Task: estimate the GGA-PBEsol result for Ni$_4$In intermetallic [P-6m2].
Answer: average DOS within approximately ±0.2 eV of the Fermi level 1.496 states/eV per atom, degree of spin polarisation around E$_F$ -65.13 % and maximum site-projected spin moment 0.722 μB

Q: What does PBE+SOC give for Cu$_5$Ni intermetallic [P-6m2]?
A: The average DOS within approximately ±0.2 eV of the Fermi level is 0.451 states/eV per atom.

Task: estimate the GGA-PBE result for Al2Cu [P-3m1] (+4.5% biaxial strain in the (11-20) plane).
Answer: average DOS within approximately ±0.2 eV of the Fermi level 0.269 states/eV per atom, mean Fermi velocity ⟨v$_F$⟩ 10.37 10⁵ m/s, total energy per atom referenced to zero strain 30.80 meV/atom and average in-plane stress (tensile positive) 6.778 GPa

Task: estimate the GGA-PBEsol result for dinickel germanide [P6$_3$/mmc] (remark: doubtful: the k-mesh, or the interpolation on it, may be too coarse).
Answer: average DOS within approximately ±0.2 eV of the Fermi level 0.602 states/eV per atom

Task: estimate the revPBE result for Ni$_2$GaBi intermetallic [Pmn2$_1$] (+1.6% biaxial strain parallel to (001), zero out-of-plane strain).
Answer: average DOS within approximately ±0.2 eV of the Fermi level 0.630 states/eV per atom

Q: What does DFT-LDA give for hafnium carbide [P6$_3$/mmc] (wurtzite starting geometry)?
A: The average DOS within approximately ±0.2 eV of the Fermi level is 0.091 states/eV per atom.

Task: estimate the LDA (VWN) result for Ag$_2$CuSn intermetallic [P2$_1$/m] (uniaxial [001] strain of +0.5%).
Answer: average DOS within approximately ±0.2 eV of the Fermi level 0.250 states/eV per atom

Q: What does GGA-PBEsol give for TiCoSi (titanium cobalt silicide) [P-62m] (uniaxial [1-100] strain of +1%)?
A: The average DOS within approximately ±0.2 eV of the Fermi level is 0.755 states/eV per atom, the total energy per atom referenced to zero strain is 0.973 meV/atom and the uniaxial stress (+ tensile, − compressive) is 2.462 GPa.